{"compound": "cubic K2NaYF6", "system": "holes", "method": "r²SCAN+SOC", "remark": "The holes are so heavy that they may hop rather than move in bands, which the calculation assumes", "Seebeck coefficient at 300 K (doping 1e+18 per cm³) [μV/K]": 832, "Seebeck coefficient at 300 K (doping 1e+19 per cm³) [μV/K]": 634, "Seebeck coefficient at 300 K (doping 1e+20 per cm³) [μV/K]": 435, "Seebeck coefficient at 300 K (doping 1e+21 per cm³) [μV/K]": 235}
{"compound": "lithium orthothioborate (Li3BS3)", "space_group": "Pnma, orthorhombic", "system": "holes", "method": "HSE06+SOC", "Seebeck coefficient at 300 K (doping 1e+18 per cm³) [μV/K]": 640, "Seebeck coefficient at 300 K (doping 1e+19 per cm³) [μV/K]": 442, "Seebeck coefficient at 300 K (doping 1e+20 per cm³) [μV/K]": 252, "Seebeck coefficient at 300 K (doping 1e+21 per cm³) [μV/K]": 101}
{"compound": "Sr2Cu2ZnO2S2", "space_group": "I4/mmm, tetragonal", "system": "electrons in the conduction band", "method": "HSE06+SOC", "Seebeck coefficient at 300 K (doping 1e+18 per cm³) [μV/K]": -310, "Seebeck coefficient at 300 K (doping 1e+19 per cm³) [μV/K]": -134, "Seebeck coefficient at 300 K (doping 1e+20 per cm³) [μV/K]": -36}
{"compound": "Li2Sn(OH)6", "space_group": "P21/c", "system": "holes", "method": "r²SCAN+SOC", "remark": "The holes are so heavy that they may hop rather than move in bands, which the calculation assumes", "Seebeck coefficient at 300 K (doping 1e+18 per cm³) [μV/K]": 731, "Seebeck coefficient at 300 K (doping 1e+19 per cm³) [μV/K]": 532, "Seebeck coefficient at 300 K (doping 1e+20 per cm³) [μV/K]": 336, "Seebeck coefficient at 300 K (doping 1e+21 per cm³) [μV/K]": 151}
{"compound": "Cu2GaBS4", "space_group": "I-4, tetragonal", "system": "holes", "method": "r²SCAN+SOC", "Seebeck coefficient at 300 K (doping 1e+18 per cm³) [μV/K]": 629, "Seebeck coefficient at 300 K (doping 1e+19 per cm³) [μV/K]": 433, "Seebeck coefficient at 300 K (doping 1e+20 per cm³) [μV/K]": 250, "Seebeck coefficient at 300 K (doping 1e+21 per cm³) [μV/K]": 112}
{"compound": "ZnGeAsP", "space_group": "I2_12_12_1, orthorhombic", "system": "holes", "method": "HSE06+SOC", "Seebeck coefficient at 300 K (doping 1e+18 per cm³) [μV/K]": 447, "Seebeck coefficient at 300 K (doping 1e+19 per cm³) [μV/K]": 258, "Seebeck coefficient at 300 K (doping 1e+20 per cm³) [μV/K]": 112, "Seebeck coefficient at 300 K (doping 1e+21 per cm³) [μV/K]": 40}
{"compound": "chalcopyrite copper gallium sulfide", "system": "electrons in the conduction band", "method": "r²SCAN+SOC", "Seebeck coefficient at 300 K (doping 1e+18 per cm³) [μV/K]": -274, "Seebeck coefficient at 300 K (doping 1e+19 per cm³) [μV/K]": -108, "Seebeck coefficient at 300 K (doping 1e+20 per cm³) [μV/K]": -30}
{"compound": "Ca11Si4O18S", "space_group": "I4/mmm, tetragonal", "system": "electrons in the conduction band", "method": "HSE06+SOC", "Seebeck coefficient at 300 K (doping 1e+18 per cm³) [μV/K]": -389, "Seebeck coefficient at 300 K (doping 1e+19 per cm³) [μV/K]": -200, "Seebeck coefficient at 300 K (doping 1e+20 per cm³) [μV/K]": -63}
{"compound": "InGa2AlS6", "space_group": "C2/c", "system": "electrons", "method": "HSE06+SOC", "Seebeck coefficient at 300 K (doping 1e+18 per cm³) [μV/K]": -302, "Seebeck coefficient at 300 K (doping 1e+19 per cm³) [μV/K]": -145, "Seebeck coefficient at 300 K (doping 1e+20 per cm³) [μV/K]": -70, "Seebeck coefficient at 300 K (doping 1e+21 per cm³) [μV/K]": -31}
{"compound": "β-mercuric iodate", "system": "electrons in the conduction band", "method": "HSE06+SOC", "Seebeck coefficient at 300 K (doping 1e+18 per cm³) [μV/K]": -561, "Seebeck coefficient at 300 K (doping 1e+19 per cm³) [μV/K]": -365, "Seebeck coefficient at 300 K (doping 1e+20 per cm³) [μV/K]": -187, "Seebeck coefficient at 300 K (doping 1e+21 per cm³) [μV/K]": -60}
{"compound": "Al2Te5", "space_group": "C2/m, monoclinic", "system": "electrons in the conduction band", "method": "r²SCAN+SOC", "remark": "The undoped crystal's own electrons and holes change the coefficient by 10 μV/K or more up to 10¹⁸ per cm³ at 900 K, and the second set's often at heavier doping and lower temperature too. Those values hang on the gap, and on giving electrons and holes the same relaxation time. r2SCAN usually makes a gap too narrow. HSE06 gives these bands a gap of 1.38 eV", "Seebeck coefficient at 300 K (doping 1e+18 per cm³) [μV/K]": -440, "Seebeck coefficient at 300 K (doping 1e+19 per cm³) [μV/K]": -247, "Seebeck coefficient at 300 K (doping 1e+20 per cm³) [μV/K]": -94, "Seebeck coefficient at 300 K (doping 1e+21 per cm³) [μV/K]": -44}
{"compound": "dicesium trisulfide (Cs2S3)", "space_group": "Cmc2_1, orthorhombic", "system": "electrons in the conduction band", "method": "HSE06+SOC", "Seebeck coefficient at 300 K (doping 1e+18 per cm³) [μV/K]": -478, "Seebeck coefficient at 300 K (doping 1e+19 per cm³) [μV/K]": -283, "Seebeck coefficient at 300 K (doping 1e+20 per cm³) [μV/K]": -113, "Seebeck coefficient at 300 K (doping 1e+21 per cm³) [μV/K]": -27}
{"compound": "AsSeI", "space_group": "P2_1/c, monoclinic", "system": "holes", "method": "r²SCAN+SOC", "Seebeck coefficient at 300 K (doping 1e+18 per cm³) [μV/K]": 670, "Seebeck coefficient at 300 K (doping 1e+19 per cm³) [μV/K]": 471, "Seebeck coefficient at 300 K (doping 1e+20 per cm³) [μV/K]": 272, "Seebeck coefficient at 300 K (doping 1e+21 per cm³) [μV/K]": 73}
{"compound": "K2NaGaAs2", "space_group": "Ibam, orthorhombic", "system": "electrons in the conduction band", "method": "r²SCAN+SOC", "Seebeck coefficient at 300 K (doping 1e+18 per cm³) [μV/K]": -361, "Seebeck coefficient at 300 K (doping 1e+19 per cm³) [μV/K]": -218, "Seebeck coefficient at 300 K (doping 1e+20 per cm³) [μV/K]": -135, "Seebeck coefficient at 300 K (doping 1e+21 per cm³) [μV/K]": -85}
{"compound": "barium cadmium tantalate (Ba3CdTa2O9)", "space_group": "P-3m1, trigonal", "system": "electrons in the conduction band", "method": "HSE06+SOC", "Seebeck coefficient at 300 K (doping 1e+18 per cm³) [μV/K]": -515, "Seebeck coefficient at 300 K (doping 1e+19 per cm³) [μV/K]": -320, "Seebeck coefficient at 300 K (doping 1e+20 per cm³) [μV/K]": -149, "Seebeck coefficient at 300 K (doping 1e+21 per cm³) [μV/K]": -77}
{"compound": "KTaB2O6", "space_group": "Pmn21", "system": "electrons", "method": "r²SCAN+SOC", "Seebeck coefficient at 300 K (doping 1e+18 per cm³) [μV/K]": -549, "Seebeck coefficient at 300 K (doping 1e+19 per cm³) [μV/K]": -352, "Seebeck coefficient at 300 K (doping 1e+20 per cm³) [μV/K]": -172, "Seebeck coefficient at 300 K (doping 1e+21 per cm³) [μV/K]": -57}
{"compound": "ZnAl2B28", "space_group": "P1", "system": "holes", "method": "HSE06+SOC", "Seebeck coefficient at 300 K (doping 1e+18 per cm³) [μV/K]": 574, "Seebeck coefficient at 300 K (doping 1e+19 per cm³) [μV/K]": 376, "Seebeck coefficient at 300 K (doping 1e+20 per cm³) [μV/K]": 189, "Seebeck coefficient at 300 K (doping 1e+21 per cm³) [μV/K]": 53}
{"compound": "C10H14B2CdCl4N2O4", "space_group": "P-1, triclinic", "system": "electrons in the conduction band", "method": "r²SCAN+SOC", "remark": "The electrons are so heavy that they may hop rather than move in bands, which the calculation assumes", "Seebeck coefficient at 300 K (doping 1e+18 per cm³) [μV/K]": -635, "Seebeck coefficient at 300 K (doping 1e+19 per cm³) [μV/K]": -437, "Seebeck coefficient at 300 K (doping 1e+20 per cm³) [μV/K]": -240, "Seebeck coefficient at 300 K (doping 1e+21 per cm³) [μV/K]": -69}
{"compound": "In4GeSb2Te", "space_group": "I-42m, tetragonal", "system": "electrons in the conduction band", "method": "r²SCAN+SOC", "remark": "The undoped crystal's own electrons and holes change the coefficient by 10 μV/K or more up to 10¹⁸ per cm³ at 600 K and up to 10¹⁹ at 900 K, and the second set's often at heavier doping and lower temperature too. Those values hang on the gap, and on giving electrons and holes the same relaxation time. r2SCAN usually makes a gap too narrow. HSE06 gives these bands a gap of 0.22 eV", "Seebeck coefficient at 300 K (doping 1e+18 per cm³) [μV/K]": -66, "Seebeck coefficient at 300 K (doping 1e+19 per cm³) [μV/K]": -33}
{"compound": "neodymium vanadate (NdVO4)", "space_group": "I4_1/amd, tetragonal", "system": "holes", "method": "r²SCAN+SOC", "Seebeck coefficient at 300 K (doping 1e+18 per cm³) [μV/K]": 780, "Seebeck coefficient at 300 K (doping 1e+19 per cm³) [μV/K]": 582, "Seebeck coefficient at 300 K (doping 1e+20 per cm³) [μV/K]": 384, "Seebeck coefficient at 300 K (doping 1e+21 per cm³) [μV/K]": 194}
{"compound": "CuCd2InS4", "space_group": "I-42m, tetragonal", "system": "holes", "method": "r²SCAN+SOC", "remark": "The undoped crystal's own electrons and holes change the coefficient by 10 μV/K or more up to 10¹⁸ per cm³ at 600 K and up to 10¹⁹ at 900 K, and the second set's often at heavier doping and lower temperature too. Those values, of which some even have their sign reversed, hang on the gap, and on giving electrons and holes the same relaxation time. r2SCAN usually makes a gap too narrow. HSE06 gives these bands a gap of 1.47 eV", "Seebeck coefficient at 300 K (doping 1e+18 per cm³) [μV/K]": 595, "Seebeck coefficient at 300 K (doping 1e+19 per cm³) [μV/K]": 401, "Seebeck coefficient at 300 K (doping 1e+20 per cm³) [μV/K]": 229, "Seebeck coefficient at 300 K (doping 1e+21 per cm³) [μV/K]": 96}
{"compound": "aluminum arsenite (AlAsO3)", "space_group": "R-3, rhombohedral", "system": "electrons in the conduction band", "method": "HSE06+SOC", "Seebeck coefficient at 300 K (doping 1e+18 per cm³) [μV/K]": -686, "Seebeck coefficient at 300 K (doping 1e+19 per cm³) [μV/K]": -488, "Seebeck coefficient at 300 K (doping 1e+20 per cm³) [μV/K]": -291, "Seebeck coefficient at 300 K (doping 1e+21 per cm³) [μV/K]": -104}
{"compound": "ZnWN2", "space_group": "P6_3mc, hexagonal", "system": "holes", "method": "r²SCAN+SOC", "remark": "The undoped crystal's own electrons and holes change the coefficient by 10 μV/K or more up to 10¹⁹ per cm³ at 300 K, up to 10²⁰ at 600 K and up to 10²⁰ at 900 K, and the second set's often at heavier doping and lower temperature too. Those values, of which some even have their sign reversed, hang on the overlap, and on giving electrons and holes the same relaxation time. r2SCAN can close a real gap. HSE06 gives these bands a gap of 0.35 eV", "Seebeck coefficient at 300 K (doping 1e+18 per cm³) [μV/K]": -60, "Seebeck coefficient at 300 K (doping 1e+19 per cm³) [μV/K]": -41, "Seebeck coefficient at 300 K (doping 1e+20 per cm³) [μV/K]": 59}
{"compound": "Y4Te3Se2S2", "space_group": "C2/m, monoclinic", "system": "electrons in the conduction band", "method": "r²SCAN+SOC", "Seebeck coefficient at 300 K (doping 1e+18 per cm³) [μV/K]": -509, "Seebeck coefficient at 300 K (doping 1e+19 per cm³) [μV/K]": -315, "Seebeck coefficient at 300 K (doping 1e+20 per cm³) [μV/K]": -160, "Seebeck coefficient at 300 K (doping 1e+21 per cm³) [μV/K]": -70}